Computed values

With hybrid DFT (HSE06), we obtain for a 2D form of GeSSe (P3m1) (2 layers thick) (remark: doubtful) a VBM depth below vacuum of 6.33 eV. With PBEsol+D3, we obtain for the (100) surface of Mg5Se2Te3 (C2/m) (18.3 Å film) a VBM depth below vacuum of 5.15 eV. Calculations on the (11-20) facet of MgN₂Zr (R-3m) (9.7 Å thick film) with rVV10 yield a VBM depth below vacuum of 4.18 eV. Calculations on the (0001) facet of low quartz (O₂Si) (5.5 Å thick film) with BLYP yield a VBM depth below vacuum of 8.18 eV. Measurements on O2Si (amorphous) find an ionisation energy of 9.4 eV. With DFT-PBEsol, we obtain for the (10-10) facet of GaInO₆Sc₂ (P-3m1) (8.7 Å thick film) a VBM depth below vacuum of 5.92 eV. Calculations on a 2D form of GeSb₂Se₄ (R3m) (1 layer thick) with revPBE (remark: doubtful) yield a VBM depth below vacuum of 4.88 eV. With TPSS, we obtain for the (110) surface of zinc-blende AlP (F-43m) (3.9 Å film) a VBM depth below vacuum of 6.10 eV. With PBE+D2, we obtain for the (0 0 1) facet of cubic NSc (9.0 Å thick film) a VBM depth below vacuum of 3.54 eV. With DFT (LDA), we obtain for a (010) film of ZrO2 (about 8 Å thick, with Sn for the outermost Zr) a VBM depth below vacuum of 6.02 eV. Calculations on the (010) surface of Ga2AlAs2Sb (Imm2) (4.1 Å film) with HSEsol yield a VBM depth below vacuum of 5.44 eV. With rSCAN, we obtain for the (101) surface of KInTe2 (I4/mcm) (11.4 Å film) a VBM depth below vacuum of 5.07 eV. With PBE+D3(BJ), we obtain for a 2D form of GaInSe₂ (P6₃mc) (3 layers thick) (remark: doubtful) a VBM depth below vacuum of 5.68 eV.